First-principles data

* Ni7Au [Fm-3m], Co substituting for Au, 1 in 4: DFT (PBEsol) density of states within about 0.4 eV of the Fermi level 1.480 states/eV per atom, largest spin moment on one atom 1.801 μB
* (11-20) rhombohedral In2NSb surface [R3m], slab thickness = 3.9 Å: DFT (PBEsol) electron affinity 4.0 eV
* CeOS [P3m1], neutral Ce vacancy (4-fold site), 36-atom cell, from the pure elements: DFT (PBEsol) formation energy 7.2 eV
* HfPdSi [Pnma], neutral Si interstitial, 24-atom cell: DFT (PBE) largest shift of a host atom 0.434 Å
* Zn2Al3 [Immm], (001) surface, 14.1 Å film: optB88-vdW work function 4.3 eV
* orthorhombic ordered Ga0.2Al0.8P [Imm2], neutral P on the Al site (site 2 of 2), supercell of 30 atoms: r2SCAN+D3(BJ)-ATM calculated widest gap near the Fermi level 1.099 eV, calculated gap between filled and empty levels 0.214 eV
* orthorhombic ordered W0.25Mo0.75 [Cmmm], Ta replacing Mo (next to 8 Mo), doped with 16.7% tantalum: DFT (PBEsol) density of states within about 0.4 eV of the Fermi level 0.516 states/eV per atom
* (10-10) hexagonal TaSiC2 surface [P6_3mc], slab thickness = 13.9 Å: vdW-DF-cx density of states within about 0.2 eV of the Fermi level 0.247 states/eV per atom
* α-SnS [Pnma], (010) surface, 4.0 Å film: DFT (PBE) ionization energy 5.1 eV; vs measured: SnS (Pnma): ionisation energy = 4.71 eV (single crystal, 300 K, XPS)
* monoclinic ordered MgSn0.5Si0.5N2 [P2_1]: DFT (PBEsol) mean electronic relative permittivity 5.233, long-wavelength refractive index (mean over directions) 2.288
* (010) monoclinic W2MoGeSi5 surface [Cm], slab thickness = 9.1 Å: PET-MAD-S 1.6 (machine-learned potential) surface energy 2.1 J/m2
* chloromagnesite (MgCl2), two-dimensional structure, 1-layer: r2SCAN+D3(BJ) hole mass (harmonic mean over directions) 0.955 m_e
* In2AlGaN4 [Pm]: CHGNet 0.3.0 (machine-learned potential) transverse speed of sound in a polycrystal 2.757 km/s, elastic Debye temperature 389.2 K
* tetragonal IrCuAl4 [I422], neutral interstitial O atom, 24-atom supercell, referenced to the pure elements: MACE-MPA-0 (machine-learned potential) formation energy -4.3 eV
* (010) orthorhombic NbMnP surface [Pnma], slab thickness = 3.6 Å: DFT (PBE) density of states within about 0.2 eV of the Fermi level 0.778 states/eV per atom, spin polarisation near the Fermi level -5.05 %, largest spin moment on one atom 1.954 μB
* orthorhombic ordered Hf0.5Ti1.5N [Pmn2_1]: WC (remark: doubtful: it includes the strain energy of another functional's geometry) formation energy -1.4 eV/atom
* tetragonal ordered SrZr0.5Ti0.5O3 [P4/m]: DFT (PBEsol) (remark: doubtful: the cell and its end members may not have kept one structure) energy of mixing from SrTiO3 and SrZrO3 in the P4/mbm structure 23.39 meV/atom
* ZrNb3C4 [R-3m]: DFT (PBE) density of states within about 0.4 eV of the Fermi level 0.335 states/eV per atom
* (11-20) trigonal Cd2ZnS3 surface [P3m1], slab thickness = 8.1 Å: DFT (PBE) electron affinity 4.2 eV
* Au3CuSn4 [C2/m], (100) surface, 5.4 Å film: DFT (PBEsol) surface energy 1.0 J/m2
* orthorhombic ordered Sn0.5Si0.5O2 [Cmmm], neutral native O interstitial, supercell of 24 atoms: PBE0@PBE calculated widest gap near the Fermi level 4.972 eV, calculated gap between filled and empty levels 4.972 eV
* rhombohedral GeBi2Te4 [R-3m], two-dimensional structure, 1-layer: rev-vdW-DF2 ionization energy 5.4 eV
* monoclinic ordered ZrMo0.5W0.5O5 [Cm], N replacing O (site 7 of 8), doped with 5% nitrogen: DFT (PBEsol) lattice constant a 7.775 Å, lattice constant b 7.560 Å, lattice constant c 7.158 Å, mean distance from the doped site to its nearest neighbour 1.827 Å, change in volume per atom 0.679 %
* rhombohedral MoF3 [R-3c], Mn replacing Mo, on 1 of 8 sublattice sites: DFT (PBEsol) (remark: doubtful) largest spin moment on one atom 4.381 μB
* hexagonal BiCu [P6_3/mmc], neutral Cu on the Bi site, supercell of 32 atoms: DFT (PBEsol) density of states within about 0.4 eV of the Fermi level 0.393 states/eV per atom
* rhombohedral CrCl3, two-dimensional structure, layer count 2: r2SCAN meta-GGA electron affinity 4.9 eV
* MgSn [Pmmn], (100) surface, 10.6 Å film: DFT (PBEsol) (remark: doubtful: it includes the strain energy of another functional's geometry) surface energy 0.6 J/m2
* TiSi, (100) slab, ≈13 Å thick, Si → Cu substitution at the outermost Si sites: DFT (PBEsol) mean distance to the nearest neighbour 2.432 Å, height between the outermost atoms 11.32 Å, distance from a replaced site to the nearest atom of the rest of the film 2.299 Å
* (001) clinoenstatite-type MgGeO3 surface, slab thickness = 5.1 Å: DFT (PBE) (remark: doubtful: it includes the strain energy of another functional's geometry) surface energy 1.2 J/m2
* (110) orthorhombic Co2PtAl surface [Pmmm], slab thickness = 4.3 Å: DFT (PBE) net magnetic moment 0.8 μB/atom
* tetragonal Sr2ZrSnO6 [I4/m], Pb replacing Sr, on 1 of 6 sublattice sites: PET-OMat-S+D3(BJ) (machine-learned potential) substitution energy 4.2 eV
* HfZrTi2O8 [P2]: DFT (PBE) calculated band gap 2.8 eV